DFT results

optB88-vdW gives orthorhombic Nb4Al (Fmmm) a DOS within ~0.2 eV of EF of 0.986 states/eV per atom. DFT (r2SCAN) predicts that tetragonal Sc4ZrCd5 (P4/mmm) has a DOS within ~0.2 eV of EF of 0.886 states/eV per atom, a modulus of rigidity (Hill average) of 36.96 GPa, a polycrystalline Young's modulus (Hill) of 95.71 GPa, an elastic stiffness c11 of 99.64 GPa, an elastic stiffness c12 of 65.98 GPa and an elastic stiffness c13 of 68.01 GPa. DFT (r2SCAN) gives cubic Nb3Sb (Pm-3n) (+2% axial strain along [001] at fixed cross-section) a DOS within ~0.2 eV of EF of 0.502 states/eV per atom, an elastic strain energy of 6.936 meV atom⁻¹ and a uniaxial tensile stress (negative in compression) of 6.229 GPa. r2SCAN+rVV10 gives Hf3S2Te4 (P3m1) a DOS within ~0.2 eV of EF of 0.140 states/eV per atom. vdW-DF-C09 gives orthorhombic BaMg5Hg2 (Immm) a DOS within ~0.2 eV of EF of 0.513 states/eV per atom. DFT (PBEsol) gives cubic PuRh3 (Pm-3m) a DOS within ~0.2 eV of EF of 4.199 states/eV per atom and a ⟨vF⟩ of 1.055 10⁵ m/s. DFT (r2SCAN) predicts that orthorhombic BaSrAu3Al4As (Pmm2) has a DOS within ~0.2 eV of EF of 0.454 states/eV per atom. DFT (r2SCAN) gives orthorhombic TaNbRu2Ir4 (Pmm2) a DOS within ~0.2 eV of EF of 0.645 states/eV per atom.